compound  space group  theory  log moment slope with log volume  hydrostatic bulk modulus [GPa]
Y$_{2}$CoRuSi$_{2}$  P$\bar{4}$m2  r2SCAN  2.62  105
Y2RuGe2  C2/m  r2SCAN  -1.61  103
NbCo$_{2}$Rh  P4/mmm  r2SCAN  2.03  206
Sc9Al3O2  P-3m1  r2SCAN  0.98  91.5
Mo$_{8}$Mn  I4/mmm  r2SCAN  2.35  239
ThCr$_{4}$Al$_{8}$  I4/mmm  r2SCAN  1.19  98.0
SnMoO4  Cmmm  r2SCAN  0.35  219
Na2Cu2B12O21  C2/c  r2SCAN  0.03  29.8
CeIr$_{2}$Ge$_{2}$  P4/nmm  r2SCAN  1.81  160
VCrMn  P4mm  r2SCAN  1.73  97.1
Ti$_{6}$Al$_{7}$  R$\bar{3}$m  r2SCAN  12.4  114
Fe$_{2}$RuSi  F$\bar{4}$3m  r2SCAN  0.67  230
Ca8N  Fm-3m  r2SCAN  -1.73  20.3
Ba$_{4}$SnBi  I4$_{1}$/amd  r2SCAN  0.17  22.2
V5Ru3  Cmmm  r2SCAN  24.3  238
VCuZnAl  P4mm  r2SCAN  2.51  125
Cu2Sb-type MnFeAs  -  r2SCAN  0.62  94.6
Mn$_{8}$Ge  Fmmm  r2SCAN  0.62  81.3
CaLa$_{6}$Mg  C2/m  r2SCAN  5.73  21.0
SrMnRhGe2  I-4m2  r2SCAN  0.55  77.5
Mn$_{3}$Zn$_{11}$  Immm  r2SCAN  0.43  87.9
Sc$_{7}$Fe$_{2}$Te$_{2}$  Imm2  r2SCAN  1.29  69.5
Fe$_{3}$PtP$_{4}$  Pm  r2SCAN  5.66  199
MnFeNi$_{6}$  P4/mmm  r2SCAN  0.60  197
CrMnPt6  P4/mmm  r2SCAN  0.60  231
RuRh$_{4}$Pt$_{5}$  P4/mmm  r2SCAN  20.4  261
FeSnSbO6  P42nm  r2SCAN+U  0.02  205
FeCu$_{3}$Al$_{6}$  P3m1  r2SCAN  5.50  115
Co2RuGa3  P4/mmm  r2SCAN  4.75  179
GdNi2P2  I4/mmm  r2SCAN  0.03  152
Y$_{2}$NiSn$_{2}$  C2/m  r2SCAN  0.04  83.5
Mo$_{6}$RuGa  Pm$\bar{3}$  r2SCAN  2.73  259